{"formula": "a 3-atom Mg cluster on Cu(100)", "case": "lowest flat-lying form", "xc": "r²SCAN+rVV10", "minimum Mg–Mg distance within the cluster [angstrom]": 3.44, "distance to the nearest surface Cu atom [angstrom]": 2.54, "Bader net charge on the supported cluster (positive = electron-deficient) [e]": 3.19, "total Hirshfeld spin moment of the cluster [Bohr magnetons]": 0.0, "E_adh, frozen free-cluster reference (positive = bound) [eV]": 6.03}
{"formula": "Mg_3 on ML 1T-SnS2", "case": "lowest form found, including any reaction with the surface", "xc": "r²SCAN+rVV10", "remark": "it reacts with the surface, and a lower structure may well be missing", "minimum Mg–Mg distance within the cluster [angstrom]": 3.54, "distance to the nearest surface S atom [angstrom]": 2.37, "Bader net charge on the supported cluster (positive = electron-deficient) [e]": 4.97, "total Hirshfeld spin moment of the cluster [Bohr magnetons]": 0.0, "E_adh, frozen free-cluster reference (positive = bound) [eV]": 8.71}
{"formula": "supported Mg_5 cluster on bare β-phase Si3N4(0001)", "case": "lowest flat-lying form", "xc": "r²SCAN+rVV10", "remark": "the surface is metastable, as it has a lower form; the flat form isn't level", "minimum Mg–Mg distance within the cluster [angstrom]": 3.41, "distance to the nearest surface N atom [angstrom]": 2.07, "Bader net charge on the supported cluster (positive = electron-deficient) [e]": 8.00, "total Hirshfeld spin moment of the cluster [Bohr magnetons]": 0.0, "E_adh, frozen free-cluster reference (positive = bound) [eV]": 15.42}